DFT results

Calculations on a B interstitial defect in monoclinic hafnium(IV) oxide (C1-symmetric defect with net charge +1) with RPBE at r2SCAN's lattice yield a mean distance from B to 2 O neighbours (for the defect's B) of 1.426 Å.